HSE06 hybrid DFT predicts that Cu6ZnO8 (space group Fm-3m, no. 225) has a calculated bandgap Eg for a single spin orientation of 1.98 eV.